Simulation summary

transition-state theory on r2SCAN+rVV10 predicts that one triplet O2 molecule in amorphous HfO2 (at one cell's bottleneck, in a ring of 4 Hf and 4 O atoms, centred 1.64 Å from the nearest atom of the undisturbed glass, closest contact O to O 2.11 Å) (remark: not checked against measurements; a learned potential made the glass; bonds of the glass change; the search can miss sites where the gas takes an electron or reacts; for the intact gas, which may also react with the glass; the gas is partly an ion, which semilocal DFT favours; some of the gas's spin passes to the glass; a lower path may be missing; uncertain by an order of magnitude or more; a real film may be far more permeable) has a log10 of that cell's dilute-gas permeability in mol/(m s Pa) at 25 °C of -66.3, a log10 of that cell's dilute-gas permeability in mol/(m s Pa) at 200 °C of -47.6 and a log10 of that cell's dilute-gas permeability in mol/(m s Pa) at 400 °C of -38.0.

HSE06 predicts that a Ti–B defect pair (TiMg–BMg) in magnesium oxide [Fm-3m] (charge -1, spin 1, about Cs symmetry, nucleus: O with 5 Mg at 1.96 to 2.06 Å, 4.79 Å from the atom with the most spin) has a site-projected net spin of p character (PAW sphere) of 0.032 electrons.